First-principles data

orthorhombic HfZrZn<sub>2</sub>In (space group #38) by r2SCAN meta-GGA → In 5s electron count per atom (filled states) 1.1, band center ε_5s − E<sub>F</sub> of occupied In states -6.18 eV, In 5p electron count per atom (filled states) 2.7, band center ε_5p − E<sub>F</sub> of occupied In states -2.72 eV
tetragonal BaMn<sub>2</sub>Sb<sub>2</sub> (space group #139) by r²SCAN+rVV10 → Ba 5p electron count per atom (filled states) 6.0, barium 5p band centre (filled states only, valence band top at zero) -14.09 eV, Mn 3d electron count per atom (filled states) 5.5, manganese 3d band centre (filled states only, valence band top at zero) -3.31 eV, Sb 5s electron count per atom (filled states) 1.7, antimony 5s band centre (filled states only, valence band top at zero) -9.37 eV
orthorhombic Mg<sub>2</sub>Cu<sub>3</sub>Ga<sub>4</sub> (space group #69) by r2SCAN meta-GGA → Cu 3d electron count per atom (filled states) 9.7, band center ε_3d − E<sub>F</sub> of occupied Cu states -3.81 eV, Ga 4s electron count per atom (filled states) 1.3, band center ε_4s − E<sub>F</sub> of occupied Ga states -6.70 eV, Ga 4p electron count per atom (filled states) 2.6, band center ε_4p − E<sub>F</sub> of occupied Ga states -3.96 eV
Sm3Ir4Sn13 (space group Pm-3n) by r2SCAN meta-GGA → Sn 5p electron count per atom (filled states) 2.6, band center ε_5p − E<sub>F</sub> of occupied Sn states -3.45 eV
Pd6BP (space group R-3) by r2SCAN meta-GGA → Pd 4d electron count per atom (filled states) 9.2, band center ε_4d − E<sub>F</sub> of occupied Pd states -3.15 eV, B 2p electron count per atom (filled states) 2.3, band center ε_2p − E<sub>F</sub> of occupied B states -4.86 eV, P 3p electron count per atom (filled states) 3.4, band center ε_3p − E<sub>F</sub> of occupied P states -5.33 eV
orthorhombic W<sub>3</sub>Rh<sub>5</sub> (space group #65) by r2SCAN meta-GGA → W 5d electron count per atom (filled states) 4.8, band center ε_5d − E<sub>F</sub> of occupied W states -3.29 eV, Rh 4d electron count per atom (filled states) 8.2, band center ε_4d − E<sub>F</sub> of occupied Rh states -3.40 eV
trigonal La<sub>3</sub>Rh<sub>9</sub>P<sub>2</sub> (space group #164) by r2SCAN meta-GGA → La 5d electron count per atom (filled states) 2.1, band center ε_5d − E<sub>F</sub> of occupied La states -2.61 eV, La 4f electron count per atom (filled states) 0.2, band center ε_4f − E<sub>F</sub> of occupied La states -1.95 eV, Rh 4d electron count per atom (filled states) 8.3, band center ε_4d − E<sub>F</sub> of occupied Rh states -2.28 eV
La2CoNi3Sb4 (space group P-4m2) by r2SCAN meta-GGA → Ni 3d electron count per atom (filled states) 9.0, band center ε_3d − E<sub>F</sub> of occupied Ni states -2.00 eV, Sb 5s electron count per atom (filled states) 1.6, band center ε_5s − E<sub>F</sub> of occupied Sb states -10.05 eV, Sb 5p electron count per atom (filled states) 3.6, band center ε_5p − E<sub>F</sub> of occupied Sb states -3.75 eV
trigonal KNaCeF<sub>6</sub> (space group #147) by r2SCAN meta-GGA → F 2p electron count per atom (filled states) 5.5, fluorine 2p band centre (filled states only, valence band top at zero) -1.06 eV
orthorhombic TlNdAg<sub>2</sub>S<sub>3</sub> (space group #62) by r2SCAN meta-GGA → Tl 6s electron count per atom (filled states) 1.9, thallium 6s band centre (filled states only, valence band top at zero) -4.61 eV, Tl 6p electron count per atom (filled states) 1.0, Ag 4d electron count per atom (filled states) 9.8, silver 4d band centre (filled states only, valence band top at zero) -3.55 eV, Nd 5d electron count per atom (filled states) 1.8
monoclinic C<sub>3</sub>H<sub>4</sub>N<sub>4</sub>O<sub>2</sub> (space group #14) by r²SCAN+rVV10 → C 2p electron count per atom (filled states) 2.4, carbon 2p band centre (filled states only, valence band top at zero) -5.06 eV, H 1s electron count per atom (filled states) 0.5, hydrogen 1s band centre (filled states only, valence band top at zero) -5.91 eV, O 2p electron count per atom (filled states) 4.7, oxygen 2p band centre (filled states only, valence band top at zero) -3.08 eV
rhombohedral MgZr<sub>2</sub> (space group #166) by r2SCAN meta-GGA → Zr 4d electron count per atom (filled states) 3.2, band center ε_4d − E<sub>F</sub> of occupied Zr states -1.50 eV
tetragonal La<sub>2</sub>Au<sub>3</sub>Ga<sub>4</sub>Al (space group #115) by r2SCAN meta-GGA → La 5d electron count per atom (filled states) 2.1, band center ε_5d − E<sub>F</sub> of occupied La states -2.44 eV, La 4f electron count per atom (filled states) 0.2, band center ε_4f − E<sub>F</sub> of occupied La states -1.83 eV, Au 5d electron count per atom (filled states) 9.5, band center ε_5d − E<sub>F</sub> of occupied Au states -5.29 eV
trigonal Cs<sub>3</sub>BaCa<sub>2</sub>I<sub>9</sub> (space group #164) by r²SCAN+rVV10 → Cs 5p electron count per atom (filled states) 6.0, cesium 5p band centre (filled states only, valence band top at zero) -7.60 eV, Ba 5p electron count per atom (filled states) 6.0, barium 5p band centre (filled states only, valence band top at zero) -11.99 eV, I 5p electron count per atom (filled states) 5.7, iodine 5p band centre (filled states only, valence band top at zero) -1.06 eV
monoclinic BiGa<sub>2</sub>AlS<sub>6</sub> (space group #15) by r2SCAN meta-GGA → Bi 6s electron count per atom (filled states) 2.0, bismuth 6s band centre (filled states only, valence band top at zero) -9.87 eV, Bi 6p electron count per atom (filled states) 2.0, Ga 4s electron count per atom (filled states) 1.0, gallium 4s band centre (filled states only, valence band top at zero) -7.54 eV, Ga 4p electron count per atom (filled states) 1.6
orthorhombic Y<sub>2</sub>RhIrAl<sub>4</sub> (space group #38) by r2SCAN meta-GGA → Al 3p electron count per atom (filled states) 2.2, band center ε_3p − E<sub>F</sub> of occupied Al states -2.97 eV
Co2Fe3P6TeO24 (space group P1) by r²SCAN+U → Co 3d electron count per atom (filled states) 7.1, cobalt 3d band centre (filled states only, valence band top at zero) -3.23 eV, Fe 3d electron count per atom (filled states) 5.6, iron 3d band centre (filled states only, valence band top at zero) -6.43 eV, P 3p electron count per atom (filled states) 1.0, phosphorus 3p band centre (filled states only, valence band top at zero) -5.94 eV
Ge2As2O7 (space group P-1) by r2SCAN meta-GGA → Ge 4s electron count per atom (filled states) 0.5, germanium 4s band centre (filled states only, valence band top at zero) -7.97 eV, Ge 4p electron count per atom (filled states) 1.0, germanium 4p band centre (filled states only, valence band top at zero) -4.63 eV, As 4s electron count per atom (filled states) 1.4, arsenic 4s band centre (filled states only, valence band top at zero) -6.46 eV
monoclinic Cs<sub>3</sub>Bi<sub>7</sub>Se<sub>12</sub> (space group #8) by r²SCAN+rVV10 → Cs 5p electron count per atom (filled states) 6.0, cesium 5p band centre (filled states only, valence band top at zero) -8.63 eV, Bi 6s electron count per atom (filled states) 2.0, bismuth 6s band centre (filled states only, valence band top at zero) -10.38 eV, Bi 6p electron count per atom (filled states) 2.3, Se 4p electron count per atom (filled states) 4.7
orthorhombic CaMg<sub>14</sub>Sb (space group #38) by r2SCAN meta-GGA → Sb 5s electron count per atom (filled states) 1.9, band center ε_5s − E<sub>F</sub> of occupied Sb states -9.67 eV, Sb 5p electron count per atom (filled states) 4.7, band center ε_5p − E<sub>F</sub> of occupied Sb states -3.15 eV
BiCrO3 (space group R-3c) by r²SCAN+U → O 2p electron count per atom (filled states) 5.0, oxygen 2p band centre (filled states only, valence band top at zero) -3.54 eV
orthorhombic MgCr<sub>2</sub>O<sub>6</sub> (space group #38) by r²SCAN+U → Cr 3d electron count per atom (filled states) 3.9, chromium 3d band centre (filled states only, valence band top at zero) -3.58 eV, O 2p electron count per atom (filled states) 4.8, oxygen 2p band centre (filled states only, valence band top at zero) -2.88 eV
MgIn6Cl8 (space group R-3) by r²SCAN+rVV10 → In 5s electron count per atom (filled states) 1.8, indium 5s band centre (filled states only, valence band top at zero) -2.25 eV, In 5p electron count per atom (filled states) 0.9, Cl 3p electron count per atom (filled states) 5.5, chlorine 3p band centre (filled states only, valence band top at zero) -2.92 eV
orthorhombic CaSnO<sub>3</sub> (space group #74) by r2SCAN meta-GGA → Sn 5s electron count per atom (filled states) 0.6, tin 5s band centre (filled states only, valence band top at zero) -6.39 eV, Sn 5p electron count per atom (filled states) 0.9, tin 5p band centre (filled states only, valence band top at zero) -3.56 eV, O 2p electron count per atom (filled states) 5.2, oxygen 2p band centre (filled states only, valence band top at zero) -1.68 eV